Computed values

Task: estimate the rev-vdW-DF2 result for MoO(N(CH₃)₂)* decomposition to MoO* and N(CH₃)₂* over Mo(110) (remark: this method missed its lab check; no saddle, as the path falls straight to the products).
Answer: energy of the highest point on the proposed path relative to the adsorbed reactant 0.53 eV